Calculated properties

- copper aluminum oxide CuAl<sub>2</sub>O<sub>4</sub> (Fd-3m), (311) surface: r2SCAN specific surface energy 1.7 J/m^2
- V<sub>6</sub>GeSi(201) (Pm-3): r2SCAN specific surface energy 2.4 J/m^2
- Ag<sub>8</sub>Hg<sub>3</sub>FeGe<sub>4</sub>O<sub>16</sub>(101) (Imm2): r2SCAN specific surface energy 0.5 J/m^2
- Ba<sub>4</sub>Pd intermetallic (P2/m), (102) surface: r2SCAN specific surface energy 0.3 J/m^2
- Ba<sub>3</sub>PdZn<sub>2</sub> intermetallic (C2/m), (201) surface: r2SCAN specific surface energy 0.4 J/m^2
- Chevrel-phase Mo<sub>3</sub>S<sub>4</sub>(3-1-21): r2SCAN specific surface energy 0.6 J/m^2
- K3GdBr6 (C2), (101)-oriented surface: r2SCAN+rVV10 (remark: perhaps lowered by a distortion) specific surface energy 0.2 J/m^2
- strontium scandium oxide SrSc<sub>2</sub>O<sub>2</sub> (I4/mmm), (103) surface: r2SCAN+rVV10 specific surface energy 0.8 J/m^2
- CdGa<sub>4</sub>Sb<sub>4</sub>Se(110) (Imm2): r2SCAN specific surface energy 0.6 J/m^2
- tetragonal Fe<sub>2</sub>B(110) (I4/mcm): RPBE specific surface energy 2.7 J/m^2
- β-ZrSi(001): PBEsol specific surface energy 2.0 J/m^2
- tantalum gallium boride Ta<sub>4</sub>GaB (P4/mcc), (310) surface: r2SCAN specific surface energy 3.3 J/m^2